{"compound": "low-density amorphous InGaZnO4 (5.24 g/cm³)", "system": "O atom (bonded to 1 Ga and 2 Zn at 1.85 to 1.99 Å), defect-free, quenched sample 3", "method": "r²SCAN with semicore states", "remark": "such values missed their lab check; a learned potential made the glass", "C_Q(¹⁷O) [MHz]": 5.04}